At the DFT-r2SCAN level, MgY$_{2}$ [Cmcm] shows an imaginary part of the dielectric constant due to interband transitions at 0.5 eV of 61, an imaginary part of the dielectric constant due to interband transitions at 0.75 eV of 35, an imaginary part of the dielectric constant due to interband transitions at 1 eV of 26, an imaginary part of the dielectric constant due to interband transitions at 1.25 eV of 22, an imaginary part of the dielectric constant due to interband transitions at 1.5 eV of 19 and an imaginary part of the dielectric constant due to interband transitions at 2 eV of 21.